compound; space group; method; remark; result
BiZrH; P4/nmm; r2SCAN+rVV10; -; magnetic moment per atom 0.00 μB per atom
Pt2Mg; I4/mcm; GGA-PBE; -; E_form -0.24 eV/atom
4H-SiC with aluminum doping of 10^17 cm⁻³ for a growth temperature of 1500 °C and an anion share of 1; -; HSE06 defect energies in mass action; an upper limit; log10 of the compensating charge concentration in cm⁻³ 12
PtSc2; P-62m; r²SCAN; -; "density 7.73 g/cm3; signed distance to the hull of all other phases (positive above) 54 meV atom⁻¹; crystal binding energy relative to isolated atoms 5.56 eV/atom; electronic DOS g(E_F) 1.06 per eV per atom"
GaP, doped with 10^17.7 cm⁻³ C, grown at 700 °C with anion share 0.2 and 10^−2 bar of hydrogen, annealed at 500 °C; -; VASP (PBEsol with hybrid band edges); in holes, at the solubility limit; common logarithm of the doping limit per cubic centimetre 14.15
BSe (boron monoselenide); R3m; r2SCAN+D4; -; E_form -0.21 eV/atom
Zn4LiPo5; I-4; r2SCAN+rVV10; -; average volume per atom 31.0 A^3/atom
Rh5ScBa4; Cmmm; r²SCAN; -; average volume per atom 28.0 A^3/atom
Cu2ThP2; P-3m1; r²SCAN; -; "density 7.75 g/cm3; crystal binding energy relative to isolated atoms 4.98 eV/atom"
Ga2PdTm(0 1 0) surface; Cmcm; RPBE; -; "DFT-RPBE CH3 adsorption energy 0.79 eV; DFT-RPBE adsorption energy E_ads of C 2.26 eV; RPBE adsorption energy difference ΔE_C − ΔE_CH3 1.48 eV"
Rh2Th(11-20) surface; P6_3/mmc; GGA-PBE; -; γ_surf 1.28 J m-2
CdSrOS; P6_3mc; r²SCAN; -; magnetic moment per atom 0.00 μB per atom
HfO2: polar orthorhombic HfO2 with 2 Si and 2 H added, and 2 Hf removed, structure 58a71e; -; r²SCAN; -; energy relative to the initial configuration -2.95 eV
MoS2:Nb ([Nb] = 10^20.3 cm⁻³, growth temperature 700 °C, anion share 0.7); -; HSE06 defect energies with mass action; in holes, at the solubility limit; common logarithm of the doping limit per cubic centimetre 19.77
orthorhombic zirconium ruthenium phosphide(2 1 0) surface; -; RPBE; -; "DFT-RPBE adsorption energy E_ads of H -0.66 eV; DFT-RPBE OH adsorption energy -1.09 eV; RPBE adsorption energy difference ΔE_H − ΔE_OH 0.42 eV"
aluminum on a film of 3 ZnS atomic layers on (110)-oriented GaP; -; our DFT code (PBE); -; "electron SBH 1.74 eV; midgap state density (log10) 12.77 per eV and cm²; work of separation per unit area 1.11 J m-2"